According to PET-OMat-S (machine-learned potential), tetragonal Mo2RuRh3Si2 in I4mm (remark: doubtful: the cell and its end members may not have kept one structure) has a mixing enthalpy with respect to P4/mmm MoRu2Si and P4/mmm MoRh2Si of -18.50 meV per atom.

At the r²SCAN level, Mo2Ru3RhSi2 in I4mm (remark: doubtful: the cell and its end members may not have kept one structure) shows a mixing enthalpy with respect to P4/mmm MoRu2Si and P4/mmm MoRh2Si of -18.74 meV per atom.